Computed values

LDA run on Sb4Te5Se (P1), neutral H interstitial, 30-atom cell, from the pure elements (remark: doubtful: it includes the strain energy of another functional's geometry) finished: ΔE_f = 0.67 eV
MACE-MPA-0+D3(BJ) (machine-learned potential) run on ZrTi3O8 (C222), neutral O vacancy (site 3 of 3), 36-atom cell, from the pure elements finished: ΔE_f = 4.52 eV
PBEsol run on Au2Bi (Fd-3m), neutral Au vacancy, 24-atom cell, Bi-rich (remark: doubtful) finished: ΔE_f = 0.82 eV
MACE-MPA-0+D3(BJ) (machine-learned potential) run on Ga2AlSb3 (#156), Ga_i^0 center, 24-atom cell, μ_i = μ_i(pure element) finished: ΔE_f = 1.12 eV
PBE+D3(BJ) run on 1T-TiS2, Ti_i^0 center, 27-atom supercell, Ti-rich conditions finished: ΔE_f = -2.96 eV
SCAN run on Cu3BiSe2O8Cl francisite, v_Cu^0 center (site 1 of 2), 30-atom cell, μ_i = μ_i(pure element) (remark: doubtful: it includes the strain energy of another functional's geometry) finished: ΔE_f = 3.24 eV
LDA run on Pb2SSe (R-3m), neutral Pb interstitial, 28-atom cell, from the pure elements finished: ΔE_f = 2.86 eV
PET-MAD-S 1.6 (machine-learned potential) run on HfTiN2 (#123), v_Hf^0 center, 32-atom cell, μ_i = μ_i(pure element) finished: ΔE_f = 2.85 eV
SevenNet-l3i5 (machine-learned potential) run on Ge3Si7 (#8), v_Si^0 center (site 2 of 7), 30-atom supercell, Si-rich conditions finished: ΔE_f = 2.53 eV
PBE run on Ti3CN2 (#164), C_N^0 center, 24-atom cell, μ_i = μ_i(pure element) finished: ΔE_f = 1.53 eV
SevenNet-l3i5 (machine-learned potential) run on InAlN2 (Pmn21), neutral In interstitial, 32-atom cell, from the pure elements finished: ΔE_f = 6.67 eV
MACE-MPA-0+D3(BJ) (machine-learned potential) run on zinc-blende CdSe, v_Se^0 center, 32-atom supercell, Cd-rich conditions finished: ΔE_f = 1.47 eV